Within rev-vdW-DF2//r2SCAN+rVV10, the reaction O(g) → O(surface) on initially bare Ru(10-10), after adsorbing 2.2 O per nm² (0.92 nm² cell) (remark: r2SCAN+rVV10 missed its lab check; r2SCAN+rVV10's magnetism here may be an artefact) is found to have a mean reaction energy (from zero up to this coverage) of -5.97 eV. The reaction 1/2 H2(g) → H(surface) on Si(100) slab with H surface coverage of 8.5 atoms per square nanometre, built from the bare p(2×2) surface with buckled dimers (A = 1.18 nm² per surface cell) was studied in r2SCAN+rVV10 (remark: this method missed its lab check on metals; a rebuilt layer, which a real surface needn't reach), where its mean reaction energy (from zero up to this coverage) equals -0.88 eV and its mean reaction energy (from 6.8 per nm² up to this coverage) equals -0.10 eV. Within RPBE//r2SCAN+rVV10, the reaction OH(surface) + 1/2 F2(g) → F(surface) + 1/2 O2(g) + 1/2 H2(g) on GaN(0001) with 75% of the surface Ga atoms terminated by OH and 25% by H2O, after replacement of 5.7 OH/nm² with F (A = 1.05 nm² per surface cell) (remark: not checked against measurements; the polar slab has an unscreened field; the starting surface has a lower form) is found to have a mean reaction energy (from zero up to this coverage) of -0.70 eV. The reaction HCl(g) → HCl(surface, split or whole) on β-Si3N4(10-10) with 6.8 HCl/nm² adsorbed on the bare surface (A = 1.32 nm² per surface cell) was studied in HSE06//r2SCAN+rVV10 (remark: not checked against measurements; a rebuilt layer, which a real surface needn't reach), where its mean reaction energy (from zero up to this coverage) equals -2.57 eV and its mean reaction energy (from 4.5 per nm² up to this coverage) equals -0.35 eV.